We ran PBEsol+D3(BJ) on the (11-20) surface of CdZnTe2 in R3m (6.8 Å film) (remark: doubtful: it includes the strain energy of another functional's geometry) and found that its surface energy is 0.49 J/m².
We ran revPBE+D3(BJ) on a neutral silver vacancy defect (Vac_Ag) (next to 1 Bi, 3 In and 10 Li) in BiInAg2Li4 in R3m (32-atom supercell, referenced to the pure elements) (remark: doubtful: it includes the strain energy of another functional's geometry) and found that its formation energy is 1.33 eV.